{"compound": "Cd4ZnHgTe6", "space_group": "P1", "method": "r2SCAN meta-GGA", "theoretical VBM–CBM gap [eV]": 0.90}